Task: estimate the HSE06+BSE result for neon [Im-3m].
Answer: binding energy of the lowest direct exciton 3.937 eV, energy of the lowest bright exciton 10.75 eV and refractive index at 589 nm with excitons 1.164
In experiments on Ne (solid), the exciton binding energy is 4.22 eV (n=1 bulk exciton, J=3/2, gap minus n=1 energy).

Q: What does DFT (r2SCAN) give for InAlPAs [Pmm2]?
A: The lowest optical phonon at the zone centre (negative if imaginary) is 85.41 cm⁻¹.

Q: What does AM05 give for Zr<sub>2</sub>Ir<sub>2</sub>GaAl [P-6m2] (remark: doubtful: it relaxed to a cell whose proportions differ from the given one's by over 8%)?
A: The formation energy is -0.8 eV/atom.

Q: What does OFR2 give for Ni<sub>2</sub>Co<sub>3</sub>RuSi<sub>4</sub> [C2/m]?
A: The density of states within about 0.4 eV of the Fermi level is 0.594 states/eV per atom.

Q: What does DFT (r2SCAN) give for an ultrathin sheet of WMoO<sub>6</sub>?
A: The formation energy is -2.1 eV/atom.

Q: What does DFT (r2SCAN) give for TaTiPt<sub>10</sub> [Pmmm]?
A: The formation energy is -0.6 eV/atom.

Q: What does GLLB-SC give for GeIBr<sub>2</sub> [C2/m]?
A: The hole mass (harmonic mean over directions) is 2.287 m_e.

Q: What does DFT (PBEsol) give for Co<sub>3</sub>Ag<sub>2</sub>Cu<sub>2</sub> [Cm] (at 15 GPa)?
A: The magnetic moment is 0.6 μB/atom.

Task: estimate the DFT (PBEsol) result for SnSiP<sub>2</sub> [I-42d].
Answer: volume 21 Å³/atom

Task: estimate the DFT (PBEsol) result for HgPb<sub>2</sub>ZnSeTe<sub>3</sub> [Pmm2] (remark: without LO-TO splitting).
Answer: highest zone-center phonon 163 cm-1

Q: What does LAK give for AlB2-type titanium diboride [P6/mmm]?
A: The formation energy is -1.1 eV/atom.
In experiments on it, the formation enthalpy is -323.8 kJ/mol, or -1.119 eV/atom (298 K).

Q: What does hybrid DFT (HSE06) give for zircon-type scandium orthovanadate [I4<sub>1</sub>/amd]?
A: The lattice constant a is 6.787 Å, the lattice constant c is 6.109 Å, the density is 3.774 g/cm³, the mean distance to the nearest neighbour is 1.768 Å, the shortest distance from Sc to its first shell of neighbours is 2.138 Å and the longest distance from Sc to its first shell of neighbours is 2.363 Å.
Experiment gives it a = 6.779, c = 6.135 Å (zircon, 300 K, neutron powder diffraction) and a density of 3600 kg/m³, or 3.6 g/cm³.